Calculated properties

Within r²SCAN, Ho5Ir2O12 [C2/m] is found to have a magnitude of the Ir spin magnetic moment with spin-orbit coupling, excluding 4f moments of 0.49 Bohr magnetons and a net spin magnetic moment with spin-orbit coupling, excluding 4f moments of 2.23 μB per formula unit.